Formula, Theory, Radiative electron capture rate constant [10⁻¹³ cm³/s]
Ba point defect in the GaN host, HSE06 momentum matrix elements and transition energies, 0.127